Simulation summary

crystal  case  functional  remark  result
amorphous Al2O3 at zero adsorbate coverage  ligand transfer O* + TiF4 → O-TiF3* + F*, which hands F to a top Al atom (originally bonded to 3 O), 1.11 nm² cell  ωB97M-V//r2SCAN+rVV10  not checked against measurements; a higher saddle may lie on the way; one patch of a glass that a learned potential made  intrinsic activation energy (relative to the adsorbed reactant) 0.45 eV; relative energy of the transition state, with the separated reactants as zero -2.17 eV
β-Si3N4(0001) with 6.0 × 10^14 cm⁻² NH2 and 6.0 × 10^14 cm⁻² NH  etch step (*N)2(*NH)SiF + HF(g) + H2O(g) → (*N)(*NH)SiF2 + *NH + H2O(g) (HF breaking the Si-N back bond (to *N), with H2O as the proton's relay), 1.50 nm² cell  ωB97M-V//r2SCAN+rVV10  r2SCAN+rVV10 missed its lab check on barriers; a barrierless path may exist; a higher saddle may lie on the way; the saddle covers only a later part of the step  intrinsic activation energy (relative to the adsorbed reactant) 1.26 eV; relative energy of the transition state, with the separated reactants as zero 0.03 eV
amorphous-phase GeSe  reaction Ge-Se + NH3 → Ge-NH2 + H-Se of one molecule with one Ge-Se bond, at one 2.4 Å bond picked as typical, with the attacked Ge bonded to 4 Se, and the leaving Se to 2 Ge at an angle of 98° to the bond  PBE0-D3(BJ) on r2SCAN+rVV10 geometries  barely checked against measurements; a learned potential made the glass; other bonds change too; probably about 0.2 eV too low, to judge by coupled cluster on molecules; includes the molecule's move from another atom, where it may react more easily; a higher saddle may lie on the way  E_act with respect to the molecule's most favorable state next to the bond 1.36 eV
Si(100)-(2×1):OH,H (1 OH + 1 H per dimer, all OH on one side of the row)  reaction O-H* + Ti(NMe2)4 → O-Ti(NMe2)3* + HNMe2 (first ligand exchange), 1.18 nm² cell  HSE06-D3(BJ)//r2SCAN+rVV10 with a ωB97M-V cluster correction  r2SCAN+rVV10 missed its lab check on barriers  Ea (from the adsorbed state) 0.02 eV; energy of the activated complex with the isolated reactants taken as zero -0.93 eV; E(TS) − E(adsorbed products) 1.20 eV; overall Ea (max. rise from any state to a later state, incl. desorption) 0.55 eV
hydroxylated C-type (bixbyite) In2O3(111) with 3.4 bridging OH per nm²  reaction O-H* + SiCl4 → O-SiCl3* + HCl (first ligand exchange), 1.78 nm² cell  r2SCAN+rVV10  this method missed its lab check on barriers; a barrierless path may exist; a higher saddle may lie on the way; the saddle covers only a later part of the step  ΔE‡ from the start of the reaction path 0.06 eV; energy of the activated complex with the isolated reactants taken as zero -1.43 eV; overall Ea (max. rise from any state to a later state, incl. desorption) 0.45 eV
H-covered GaP(001)-2×2  reaction Si2H6(g) + H* → SiH3* + SiH4(g) (exchange with a surface group; the molecule's Si atom bonds to the surface group's H atom, and the rest of the molecule stays on the surface) at a surface P atom, one H on each dimer, 1.18 nm² cell  RPBE//r2SCAN+rVV10  not checked against measurements  Ea (from the adsorbed state) 1.60 eV; energy of the activated complex with the isolated reactants taken as zero 1.96 eV; E(TS) − E(adsorbed products) 1.40 eV; overall Ea (max. rise from any state to a later state, incl. desorption) 1.96 eV
otherwise H-covered Si(001)-2×1, with its top layer of Ge  reaction GeH2C4H9* → GeH3* + CH2C(CH3)2(g) (β-hydride elimination; the group's β H atom goes to the Ge atom that bore the alkyl) at the two atoms of one dimer (Ge-GeH2C4H9 and Ge-H), 2.36 nm² cell  r2SCAN+rVV10  not checked against measurements  Ea 3.28 eV; E(TS) − E(adsorbed products) 2.24 eV
otherwise hydrogen-covered InN(0001) surface  reaction H2O(g) + Cl* → OH* + HCl(g) (exchange with a surface group; the molecule's H atom bonds to the surface group's Cl atom, and the rest of the molecule stays on the surface) at a surface In atom, H on three top atoms in four, a neighbouring In bears H, 1.30 nm² cell  r2SCAN+rVV10  not checked against measurements; no saddle was found  activation barrier from the adsorbed state 2.04 eV
GaN(0001), with three Cl for every four top Ga atoms  ligand transfer Cl* + Al(CH3)3 → CH3* + AlCl(CH3)2, which hands CH3 to a top Ga atom (originally bonded to 3 N and 2 Cl), 1.05 nm² cell  RPBE//r2SCAN+rVV10  r2SCAN+rVV10 missed its lab check on barriers; the polar slab has an unscreened field; the saddle may be that of another motion  activation barrier from the start of the path 1.39 eV; relative energy of the transition state, with the separated reactants as zero 1.62 eV; reverse reaction barrier with the products still adsorbed 1.13 eV; overall activation barrier including product desorption (maximum energy increase from any state to a subsequent one) 1.62 eV
a-SiO2 with 4.1 F atoms/nm²  etch step (*O)SiF3 + HF(g) → *OH + SiF4(g) (HF breaking the last Si-O back bond; once the site has reacted with 2 HF), at the Si that starts bonded to F at 1.56, F at 1.57, F at 1.57 and O at 1.60 Å, whose 1.60 Å bond breaks, 1.45 nm² cell  rev-vdW-DF2//r2SCAN+rVV10  r2SCAN+rVV10 missed its lab check on barriers; one patch of a glass that a learned potential made; one site of one small amorphous model; the surface is metastable, as it has a lower form  energy barrier from the adsorbed reactants to the transition state 1.06 eV; transition-state energy minus the sum of the isolated reactant energies 0.69 eV; E(TS) − E(adsorbed products) 1.01 eV
4H-SiC(0001):OH, one OH group per outermost Si  reaction O-H* + Si2Cl6 → O-Si(SiCl3)Cl2* + HCl (first ligand exchange; SiCl3 = trichlorosilyl), 0.98 nm² cell  r2SCAN+rVV10  this method missed its lab check on barriers; on the hexagonally stacked one of this polytype's two terraces  Ea (from the adsorbed state) 1.76 eV; energy of the activated complex with the isolated reactants taken as zero 1.23 eV; E(TS) − E(adsorbed products) 1.64 eV; overall Ea (max. rise from any state to a later state, incl. desorption) 1.76 eV
IrO2 (110) surface, no adsorbates  etch step SF6(g) → 3 F (each on 1 Ir) + SF3 (on 1 O) (SF6 breaking its S-F bond), 1.20 nm² cell  RPBE//r2SCAN+rVV10  not checked against measurements; a structure isn't fully relaxed  intrinsic activation energy (relative to the adsorbed reactant) 0.14 eV; relative energy of the transition state, with the separated reactants as zero 0.53 eV; overall activation barrier (maximum energy increase from any state to a subsequent one) 0.53 eV
Ge(100)-(2×1), with one Cl on each dimer atom  etch step (*Ge)2(*GeCl)GeCl + F(g) → (*Ge)2GeClF + *GeCl• (F• breaking the Ge-Ge dimer bond), 1.28 nm² cell  r2SCAN+rVV10  this method missed its lab check on barriers; a barrierless path may exist; a lower path may exist; any barrier to the etchant's arrival is left out; its electronic state is in doubt; semilocal DFT tends to lower or remove radicals' barriers; the saddle covers only a later part of the step  activation barrier from the start of the path 0.20 eV; relative energy of the transition state, with the separated reactants as zero -2.76 eV
otherwise bare AlN(10-10) surface  reaction N2H4(g) + H* → N2H3* + H2(g) (exchange with a surface group; the molecule's H atom bonds to the surface group's H atom, and the rest of the molecule stays on the surface) at a surface Al atom, 1.23 nm² cell  HSE06-D3(BJ)//r2SCAN+rVV10  not checked against measurements; a higher saddle may lie on the way; the barrier may be largely the molecule's release from another site; the saddle covers only a later part of the step; the saddle may be that of another motion  Ea (from the adsorbed state) 1.63 eV; energy of the activated complex with the isolated reactants taken as zero -1.13 eV; overall Ea (max. rise from any state to a later state, incl. desorption) 1.92 eV
bare Co(0001) facet  reaction ZnEt* → Zn* + Et* (further dissociation; following ZnEt2 → ZnEt* + Et*; the grafted Zn is bonded to three Co of the surface), 0.84 nm² cell  rev-vdW-DF2//r2SCAN+rVV10  not checked against measurements  Ea 0.87 eV; reverse barrier 0.64 eV
bare Ti(0001) facet  reaction AlMe3 → AlMe2* + Me* (dissociative adsorption), 1.19 nm² cell  r2SCAN+rVV10  this method missed its lab check on barriers; r2SCAN+rVV10's magnetism here may be an artefact  activation barrier from the adsorbed state 0.10 eV; ΔE‡ measured from the infinitely separated reactants -2.28 eV